compound, symmetry, case, method, "site-projected magnetic moment at the solute, μ_solute [μB]", change in total magnetic moment due to the defect [μB]
hcp cobalt metal, -, "vacancy-indium pair (V_Co–In_Co), in the lowest-energy configuration along its migration path", RPBE, -0.1, -3.9
bcc Fe, Im-3m, Cr on Fe's site, DFT-PBEsol, -1.1, -2.6
fcc nickel, -, "vacancy-titanium pair (V_Ni–Ti_Ni), in the lowest-energy configuration along its migration path", DFT-PBEsol, -0.3, -4.2